DFT results

Crystal; Symmetry; System; Functional; Remark; Result
intermetallic Co8Ga; I4/mmm; Br interstitial (Br_i); r2SCAN meta-GGA; with the framework broken; E_bind (single Br interstitial) -6.56 eV
strontium rhodium boride SrRh2B2; Fddd; Br interstitial (Br_i); r2SCAN meta-GGA; -; "E_bind (single Br interstitial) -3.66 eV; relaxation volume Ω_rel of an interstitial bromine atom 21.3 Å³; total magnetic moment of the cell with one extra Br atom relative to the pristine cell 0.00 Bohr magnetons"
IrO3; R-3c; interstitial Br; r2SCAN meta-GGA; with the framework broken; E_bind (single Br interstitial) -2.83 eV
Ta3Ge; I-4; interstitial Br; r2SCAN meta-GGA; -; "E_bind (single Br interstitial) -5.14 eV; relaxation volume Ω_rel of an interstitial bromine atom 23.4 Å³; total magnetic moment of the cell with one extra Br atom relative to the pristine cell 0.00 Bohr magnetons"
HfTa2N; P4/nmm; interstitial Br; r2SCAN meta-GGA; with one N atom pushed out of its site, with the framework broken; E_bind (single Br interstitial) -4.52 eV
scandium germanide Sc3Ge2; P4/mbm; Br interstitial (Br_i); r2SCAN meta-GGA; -; "E_bind (single Br interstitial) 0.55 eV; relaxation volume Ω_rel of an interstitial bromine atom 16.5 Å³; total magnetic moment of the cell with one extra Br atom relative to the pristine cell -0.47 Bohr magnetons"
CaAu3Ga3; P21/m; interstitial Br; r2SCAN meta-GGA; with one Ga atom pushed out of its site, with the framework broken; E_bind (single Br interstitial) 0.30 eV
PtS-type platinum monoxide; -; Br interstitial (Br_i); r2SCAN meta-GGA; with the framework broken; E_bind (single Br interstitial) -3.81 eV
bismuth indium telluride BiIn2Te3; Immm; Br interstitial (Br_i); r²SCAN+rVV10; with one In atom pushed out of its site, sensitive to the k-mesh, with the framework broken; E_bind (single Br interstitial) -0.64 eV
strontium niobium oxide Sr7Nb6O21; R-3; Br interstitial (Br_i); r2SCAN meta-GGA; for that concentration alone; E_bind (single Br interstitial) -1.26 eV
PZT 50/50; P4mm; Br interstitial (Br_i); r2SCAN meta-GGA; with one O atom pushed out of its site, for that concentration alone, with the framework broken; E_bind (single Br interstitial) -3.95 eV
La5RhGa2; Pbam; interstitial Br; r2SCAN meta-GGA; for that concentration alone, with the framework broken; E_bind (single Br interstitial) 2.29 eV